Simulation summary

According to HSE03, the tetragonal CaCl2Cs2I2(100) surface (I4/mmm, tetragonal) (t_film = 10.8 Å) has an E_vac − E_CBM of 1.42 eV.